Simulation summary

## B at the Σ17 (530)[001] symmetric tilt boundary in bcc Mo, most stable interstitial site, one solute atom per 0.87 nm²
r²SCAN results
remark: this method missed its lab check
solute binding energy relative to an interstitial site in bulk Mo, negative if bound: -3.23 eV

## hydrogen at the coincidence-lattice interface of molybdenum (110) with the tantalum-terminated (0001) face of WC-type TaN, one solute atom per 1.05 nm², matched at 15:14 surface cells, rotated by 0.4°, TaN strained by 1.4% and -0.7%
RPBE results
remark: not checked against measurements; an idealized interface, with no sites tried inside the TaN
impurity segregation energy at the preferred site with respect to an interstitial position in bulk Mo (negative = exothermic): -0.75 eV

## N at the coincidence interface of Mo(110) with N-terminated TiN(111), one solute atom per 0.98 nm², matched at 14:13 surface cells, rotated by 0.8°, TiN strained by 0.2% and -2.7%
RPBE results
remark: not checked against measurements; an idealized interface, with no sites tried inside the TiN
impurity segregation energy at the preferred site with respect to an interstitial position in bulk Mo (negative = exothermic): -1.60 eV